{"compound": "AlCl₂I* → AlCl₂* + I* on θ-CuAl₂(101) (Al/Cu-terminated)", "method": "rev-vdW-DF2", "d(Al–I) at the transition state for the bond being cleaved [angstrom]": 4.17, "modulus of the imaginary harmonic frequency of the transition structure on a rigid slab [1/cm]": 18, "transition-state net Bader charge of the adsorbate [e]": -0.29, "E_ZPE(TS) − E_ZPE(IS) [eV]": 0.00}